DFT results

1. rutile GeO₂, point defect Hᵢ, charge state +1: r²SCAN on-site IFC of H (softest axis) 3.0 eV/Å², middle eigenvalue of the on-site force-constant matrix of H 5.8 eV/Å², H self-force constant along the stiffest principal axis 37.6 eV/Å²